{"compound": "bare Pt(111)", "system": "surface Pt atom (bonded to 9 Pt, and to O of the adsorbate; level with the adsorbate-free surface's top heavy atom; one of 2 alike) beside the adsorbed product of the step OMe* → O* + CH3* (earlier: OMe is adsorbed alone), coverage 0.94 per nm²", "method": "r2SCAN+rVV10", "remark": "the program warned about the relaxation's electronic state; the product may have lower forms", "shortest bond length Pt-Pt [Å]": 2.68, "longest bond length Pt-Pt [Å]": 3.11, "bond length Pt-O (to the adsorbate) [Å]": 2.00}